a rearranged form of amorphous InGaZnO4 with OH, after adsorbing 5.2 HCl per nm², 1.16 nm² cell; r2SCAN+rVV10 (remark: a rebuilt layer, which a real surface needn't reach; one patch of a glass that a learned potential made); ⟨q_Bader⟩ before modification, surface O sites taking up 1 added H -1.26 e; final-state mean Bader charge of surface oxygen bonded to 1 added H -1.27 e; mean length of the intact back bonds to Ga, In, Zn before the modification (surface O bonded to 1 H of the added atoms) 1.986 Å; mean length of the intact back bonds to Ga, In, Zn after the modification (surface O bonded to 1 H of the added atoms) 2.109 Å
HBr/anatase-TiO2(101) (coverage 7.8 nm⁻², clean starting surface), 1.16 nm² cell; r2SCAN+rVV10 (remark: a rebuilt layer, which a real surface needn't reach); ⟨q_Bader⟩ before modification, surface Ti sites taking up 1 added Br 2.30 e; final-state mean Bader charge of surface titanium bonded to 1 added Br 2.30 e; mean Ti–O back-bond length before modification, for back bonds that stay intact, surface Ti bonded to 1 of the added Br 1.927 Å; post-modification average Ti–O back-bond distance (unbroken bonds) at surface Ti sites with 1 added Br 1.959 Å
restructured bare (0001)-oriented beta-Si3N4 surface after exchanging 2.7 × 10¹⁴ N atoms/cm² for 3 F apiece, 1.50 nm² cell; r2SCAN+rVV10 (remark: a rebuilt layer, which a real surface needn't reach; this coverage is unstable against its neighbours, or a lower structure was missed); ⟨q_Bader⟩ before modification, surface Si sites taking up 1 added F 3.10 e; final-state mean Bader charge of surface silicon bonded to 1 added F 3.26 e; mean Si–N back-bond length before modification, for back bonds that stay intact, surface Si bonded to 1 of the added F 1.772 Å; post-modification average Si–N back-bond distance (unbroken bonds) at surface Si sites with 1 added F 1.725 Å
hydroxylated hexagonal La2O3(0001) (rearranged, surface OH) with 3.3 HF/nm² adsorbed, 1.20 nm² cell; r2SCAN+rVV10 (remark: a rebuilt layer, which a real surface needn't reach); ⟨q_Bader⟩ before modification, surface O sites taking up 1 added H -1.38 e; final-state mean Bader charge of surface oxygen bonded to 1 added H -1.35 e; mean O–La back-bond length before modification, for back bonds that stay intact, surface O bonded to 1 of the added H 2.578 Å; post-modification average O–La back-bond distance (unbroken bonds) at surface O sites with 1 added H 2.641 Å
GaN(10-10) surface carrying 12.2 adsorbed fluorine atoms per nm², with no adsorbates beforehand, 0.99 nm² cell; r2SCAN+rVV10 (remark: a rebuilt layer, which a real surface needn't reach); ⟨q_Bader⟩ before modification, surface Ga sites taking up 1 added F 1.66 e; final-state mean Bader charge of surface gallium bonded to 1 added F 1.75 e; mean Ga–N back-bond length before modification, for back bonds that stay intact, surface Ga bonded to 1 of the added F 1.931 Å; post-modification average Ga–N back-bond distance (unbroken bonds) at surface Ga sites with 1 added F 1.899 Å
AlN(0001), with NH2 on three in four of the top Al atoms and NH3 on the rest, after replacing 1.0 NH2 per nm² by F, 1.00 nm² cell; r2SCAN+rVV10 (remark: the polar slab has an unscreened field); ⟨q_Bader⟩ before modification, surface Al sites taking up 1 added F 2.50 e; final-state mean Bader charge of surface aluminum bonded to 1 added F 2.53 e; mean Al–N back-bond length before modification, for back bonds that stay intact, surface Al bonded to 1 of the added F 1.900 Å; post-modification average Al–N back-bond distance (unbroken bonds) at surface Al sites with 1 added F 1.877 Å
initially clean Al(110) after adsorption of 4.4 F atoms per nm², 0.90 nm² cell; r2SCAN+rVV10 (remark: a rebuilt layer, which a real surface needn't reach); mean Bader charge of lifted surface Al bonded to 4 F from the added atoms, before modification -0.07 e; post-modification mean Bader charge, lifted surface Al bonded to 4 added F 2.62 e
reconstructed fluorinated (010) surface of β-Ga2O3, with F in terminal and bridging sites, following adsorption of 0.7 HF per nm², 1.37 nm² cell; r2SCAN+rVV10 (remark: a rebuilt layer, which a real surface needn't reach); ⟨q_Bader⟩ before modification, surface Ga sites taking up 1 added F 2.08 e; final-state mean Bader charge of surface gallium bonded to 1 added F 2.12 e; initial average length of the back bonds to fluorine and oxygen left intact by the modification, for surface gallium that binds 1 of the introduced fluorine atoms 1.961 Å; mean bond distance ⟨r⟩ after surface treatment for the surviving backbonds to F and O of a surface Ga atom with 1 newly attached F 2.095 Å
α-quartz SiO2(0001), geminal silanol coverage 9.7 nm⁻², after Cl replacement of 6.3 nm⁻² OH, 1.44 nm² cell; r2SCAN+rVV10; ⟨q_Bader⟩ before modification, surface Si sites taking up 1 added Cl 3.35 e; final-state mean Bader charge of surface silicon bonded to 1 added Cl 3.29 e; mean Si–O back-bond length before modification, for back bonds that stay intact, surface Si bonded to 1 of the added Cl 1.620 Å; post-modification average Si–O back-bond distance (unbroken bonds) at surface Si sites with 1 added Cl 1.614 Å
initially bare RuAl(110), after adsorbing 8.0 O per nm², 1.00 nm² cell; r2SCAN+rVV10 (remark: a rebuilt layer, which a real surface needn't reach; r2SCAN+rVV10's magnetism here may be an artefact); mean Bader charge of lifted surface Al bonded to 3 O from the added atoms, before modification 1.72 e; post-modification mean Bader charge, lifted surface Al bonded to 3 added O 2.46 e; mean d(Al–Ru) of intact back bonds before modification (lifted surface Al bearing 3 added O) 2.578 Å; average post-modification Al–Ru bond distance over the unbroken backbonds of lifted surface Al coordinated to 3 added O 2.759 Å
OH-covered amorphous HfO2 (6.7 nm⁻²) at a HCl coverage of 6.7 nm⁻², 1.20 nm² cell; r2SCAN+rVV10 (remark: a rebuilt layer, which a real surface needn't reach; one patch of a glass that a learned potential made); ⟨q_Bader⟩ before modification, surface Hf sites taking up 1 added Cl 2.69 e; final-state mean Bader charge of surface hafnium bonded to 1 added Cl 2.68 e; mean Hf–O back-bond length before modification, for back bonds that stay intact, surface Hf bonded to 1 of the added Cl 2.113 Å; post-modification average Hf–O back-bond distance (unbroken bonds) at surface Hf sites with 1 added Cl 2.142 Å
monolayer MoS2, after adsorbing 8.6 Cl per nm², 1.40 nm² cell; r2SCAN+rVV10 (remark: a rebuilt layer, which a real surface needn't reach); ⟨q_Bader⟩ before modification, surface Mo sites taking up 1 added Cl 1.33 e; final-state mean Bader charge of surface molybdenum bonded to 1 added Cl 1.42 e; mean Mo–S back-bond length before modification, for back bonds that stay intact, surface Mo bonded to 1 of the added Cl 2.403 Å; post-modification average Mo–S back-bond distance (unbroken bonds) at surface Mo sites with 1 added Cl 2.398 Å
initially clean w-ZnO(10-10) after exchanging 4.5 O per nm² for 2 Br each, 1.34 nm² cell; r2SCAN+rVV10 (remark: a rebuilt layer, which a real surface needn't reach); mean Bader charge of lifted surface Zn bonded to 3 Br from the added atoms, before modification 1.24 e; post-modification mean Bader charge, lifted surface Zn bonded to 3 added Br 1.10 e
previously adsorbate-free (110) face of rutile-structure SnO2 loaded with 1.6 HCl per square nanometer, 1.29 nm² cell; r2SCAN+rVV10 (remark: sensitive to the slab's thickness); ⟨q_Bader⟩ before modification, surface O sites taking up 1 added H -1.22 e; final-state mean Bader charge of surface oxygen bonded to 1 added H -1.26 e; mean O–Sn back-bond length before modification, for back bonds that stay intact, surface O bonded to 1 of the added H 1.978 Å; post-modification average O–Sn back-bond distance (unbroken bonds) at surface O sites with 1 added H 2.107 Å
H-terminated Si(111) surface, one H atop each top Si atom, after Cl substitution of 0.9 H nm⁻², 1.15 nm² cell; r2SCAN+rVV10; ⟨q_Bader⟩ before modification, surface Si sites taking up 1 added Cl 0.67 e; final-state mean Bader charge of surface silicon bonded to 1 added Cl 0.56 e; mean Si–Si back-bond length before modification, for back bonds that stay intact, surface Si bonded to 1 of the added Cl 2.346 Å; average backbond length to Si after the modification for surface Si bound to 1 of the added Cl (intact backbonds only) 2.345 Å
initially clean MgO(100) with 11.4 adsorbed HBr molecules per nm², 1.41 nm² cell; r2SCAN+rVV10 (remark: a rebuilt layer, which a real surface needn't reach); mean Bader charge of lifted surface O bonded to 1 H from the added atoms, before modification -1.74 e; post-modification mean Bader charge, lifted surface O bonded to 1 added H -1.49 e; mean d(O–Mg) of intact back bonds before modification (lifted surface O bearing 1 added H) 2.098 Å; average post-modification O–Mg bond distance over the unbroken backbonds of lifted surface O coordinated to 1 added H 2.059 Å
initially bare Cu(110), after adsorbing 11.2 F per nm², 0.72 nm² cell; r2SCAN+rVV10 (remark: a rebuilt layer, which a real surface needn't reach); mean Bader charge of lifted surface Cu bonded to 2 F from the added atoms, before modification 0.00 e; post-modification mean Bader charge, lifted surface Cu bonded to 2 added F 0.79 e; average length of the intact Cu–Cu back bonds before surface modification, for a lifted surface Cu that binds 2 added F 2.518 Å; avg. d(Cu–Cu) of intact backbonds after modification (lifted surface Cu bound to 2 added F) 2.700 Å
InP(110) surface carrying 5.4 adsorbed chlorine atoms per nm², with no adsorbates beforehand, 1.47 nm² cell; r2SCAN+rVV10 (remark: a rebuilt layer, which a real surface needn't reach); mean Bader charge of lifted surface In bonded to 2 Cl from the added atoms, before modification 0.87 e; post-modification mean Bader charge, lifted surface In bonded to 2 added Cl 1.29 e; mean d(In–P) of intact back bonds before modification (lifted surface In bearing 2 added Cl) 2.509 Å; average post-modification In–P bond distance over the unbroken backbonds of lifted surface In coordinated to 2 added Cl 2.648 Å
fluorinated m-ZrO2(001), with 7.5 bridging F per nm², after adsorbing 1.9 HF per nm², 1.07 nm² cell; r2SCAN+rVV10; ⟨q_Bader⟩ before modification, surface O sites taking up 1 added H -1.19 e; final-state mean Bader charge of surface oxygen bonded to 1 added H -1.29 e; mean O–Zr back-bond length before modification, for back bonds that stay intact, surface O bonded to 1 of the added H 1.951 Å; post-modification average O–Zr back-bond distance (unbroken bonds) at surface O sites with 1 added H 2.102 Å
initially clean W(110) after adsorption of 10.6 Cl atoms per nm², 0.85 nm² cell; r2SCAN+rVV10; ⟨q_Bader⟩ before modification, surface W sites taking up 2 added Cl -0.07 e; final-state mean Bader charge of surface tungsten bonded to 2 added Cl 0.37 e; mean W–W back-bond length before modification, for back bonds that stay intact, surface W bonded to 2 of the added Cl 2.717 Å; average backbond length to W after the modification for surface W bound to 2 of the added Cl (intact backbonds only) 2.726 Å
initially clean Ni(100) after adsorption of 16.7 S atoms per nm², 0.96 nm² cell; r2SCAN+rVV10 (remark: a rebuilt layer, which a real surface needn't reach; its electronic state is in doubt); ⟨q_Bader⟩ before modification, surface Ni sites taking up 2 added S 0.02 e; final-state mean Bader charge of surface nickel bonded to 2 added S 0.17 e; mean Ni–Ni back-bond length before modification, for back bonds that stay intact, surface Ni bonded to 2 of the added S 2.454 Å; average backbond length to Ni after the modification for surface Ni bound to 2 of the added S (intact backbonds only) 2.482 Å
hydroxylated α-Al2O3(0001) with 15.3 × 10¹⁴ bridging OH cm⁻², after replacing 10.2 × 10¹⁴ OH cm⁻² by Cl, 1.37 nm² cell; r2SCAN+rVV10 (remark: a rebuilt layer, which a real surface needn't reach); mean Bader charge of lifted surface Al bonded to 3 Cl from the added atoms, before modification 2.60 e; post-modification mean Bader charge, lifted surface Al bonded to 3 added Cl 2.50 e
hydroxylated bixbyite In2O3(111), with 3.4 bridging OH per nm², after replacing 2.3 OH per nm² by F, 1.78 nm² cell; r2SCAN+rVV10; ⟨q_Bader⟩ before modification, surface In sites taking up 1 added F 1.96 e; final-state mean Bader charge of surface indium bonded to 1 added F 1.98 e; mean In–O back-bond length before modification, for back bonds that stay intact, surface In bonded to 1 of the added F 2.200 Å; post-modification average In–O back-bond distance (unbroken bonds) at surface In sites with 1 added F 2.193 Å
initially bare Mo(100), after adsorbing 2.5 S per nm², 0.79 nm² cell; r2SCAN+rVV10 (remark: r2SCAN+rVV10's magnetism here may be an artefact); ⟨q_Bader⟩ before modification, surface Mo sites taking up 1 added S -0.07 e; final-state mean Bader charge of surface molybdenum bonded to 1 added S 0.14 e; mean Mo–Mo back-bond length before modification, for back bonds that stay intact, surface Mo bonded to 1 of the added S 2.709 Å; average backbond length to Mo after the modification for surface Mo bound to 1 of the added S (intact backbonds only) 2.801 Å